DFT results

Q: What does RPBE//rev-vdW-DF2 give for the reaction SiHCl3* → SiHCl2* + Cl* on Si-terminated C54-TiSi2(111) precovered with 3.7 N(CH3)2 per nm² (1.36 nm² cell) (remark: the layer rearranges into a higher form than its reference, and a lower one may exist; the barrier may be too high, as the path starts above the reactants' lowest state; the surface itself rearranges; only an estimate, as no saddle converged)?
A: The Ea of the reverse step, with the products adsorbed apart as the reference is 1.81 eV.

Q: What does r²SCAN+rVV10//rev-vdW-DF2 give for the cleavage reaction Si2H6(a) → 2 SiH3(a) on the N(CH3)2-covered Mo(321) facet (3.6 N(CH3)2 per square nanometre) (1.11 nm² cell) (remark: the same calculation in rev-vdW-DF2 missed its lab check on clean surfaces' barriers; an adsorbed state may be short-lived; the layer rearranges into a higher form than its reference, and a lower one may exist; getting through the layer probably has a higher barrier; only an estimate, as no saddle converged; the top lies below the separated reactants or products)?
A: The Ea of the reverse step, with the products adsorbed apart as the reference is 3.40 eV.

Q: What does RPBE//rev-vdW-DF2 give for CH3CH2OH* → CH2CH2OH* + H* on Ru(0001) precovered with 1.3 dmpd nm⁻² (1.59 nm² cell, dmpd: 2,4-dimethylpentadienyl)?
A: The Ea of the reverse step, with the products adsorbed apart as the reference is 0.77 eV.

Q: What does rev-vdW-DF2 give for the elementary step N2H4(ad) → NH2NH(ad) + H(ad) on acac-modified Ir(111) (ligand density 3.1 nm⁻²) (1.61 nm² cell, acac: acetylacetonate) (remark: this method missed its lab check on clean surfaces' barriers; the layer rearranges into a lower form than its reference; the layer rearranges into a higher form than its reference, and a lower one may exist; the layer has a lower arrangement that the search missed; the barrier may be too high, as the path starts above the reactants' lowest state; the search may have missed a lower arrangement of the layer)?
A: The Ea of the reverse step, with the products adsorbed apart as the reference is 0.54 eV.